Crystal, Symmetry, System, Functional, Result, observed
Be4Cu, "I4/m, #87", spin-orbit: if heavy, "phonons alone in r²SCAN, at 300 K", "phonon-limited resistivity at 300 K 7.15 μΩ cm; mean free path of electrons at 300 K in r2SCAN, with any correction for spin-orbit coupling 15.8 nm", -
C2LiO2Ti3, "R-3m, #166", spin-orbit: if heavy, "phonons alone in r²SCAN, at 300 K", "phonon-limited resistivity at 300 K 16.64 μΩ cm; mean free path of electrons at 300 K in r2SCAN, with any correction for spin-orbit coupling 12.9 nm", -
C3Ga2Ti5, "R-3m, #166", spin-orbit: if heavy, "phonons alone in r²SCAN, at 300 K", "phonon-limited resistivity at 300 K 18.41 μΩ cm; mean free path of electrons at 300 K in r2SCAN, with any correction for spin-orbit coupling 10.2 nm", -
Be4CoCuFe2, "P4/mmm, #123", -, "phonons alone in PBEsol, with the spins held in order, at 300 K", phonon-limited resistivity at 300 K 20.05 μΩ cm; phonon-limited mean free path of electrons at 300 K 6.8 nm, -
C2Y3, "P-3m1, #164", spin-orbit: if heavy, "phonons alone in r²SCAN, at 300 K", "phonon-limited resistivity at 300 K 41.72 μΩ cm; mean free path of electrons at 300 K in r2SCAN, with any correction for spin-orbit coupling 9.8 nm", -
CoFePd2, "P4/mmm, #123", -, "phonons alone in PBEsol, with the spins held in order, at 300 K", phonon-limited resistivity at 300 K 2.65 μΩ cm; phonon-limited mean free path of electrons at 300 K 63.2 nm, -
Be15LiPd2, "P-6m2, #187", spin-orbit: if heavy, "phonons alone in r²SCAN, at 300 K", "phonon-limited resistivity at 300 K 19.77 μΩ cm; mean free path of electrons at 300 K in r2SCAN, with any correction for spin-orbit coupling 13.6 nm", -
Co4HfMn2Si, "P4/mmm, #123", -, "phonons alone in PBEsol, with the spins held in order, at 300 K", phonon-limited resistivity at 300 K 29.56 μΩ cm, -
Fe2Pd, "I4/mmm, #139", -, "phonons alone in PBEsol, with the spins held in order, at 300 K", phonon-limited resistivity at 300 K 4.28 μΩ cm; phonon-limited mean free path of electrons at 300 K 42.5 nm, -
niobium subnitride (Nb2N), "Pbcn, #60", spin-orbit: if heavy, "phonons alone in r²SCAN, at 300 K", "phonon-limited resistivity at 300 K 35.60 μΩ cm; mean free path of electrons at 300 K in r2SCAN, with any correction for spin-orbit coupling 4.1 nm", "Nb2N (β, hexagonal close-packed, P63/mmc): resistivity 142 μΩ cm"
Co7Hf2, "Fmmm, #69", -, "phonons alone in PBEsol, with the spins held in order, at 300 K", phonon-limited resistivity at 300 K 37.44 μΩ cm; phonon-limited mean free path of electrons at 300 K 6.6 nm, -
ScZrTiB6, P-6m2, spin-orbit: if heavy, "phonons alone in r²SCAN, at 300 K", "phonon-limited resistivity at 300 K 7.20 μΩ cm; mean free path of electrons at 300 K in r2SCAN, with any correction for spin-orbit coupling 20.8 nm", -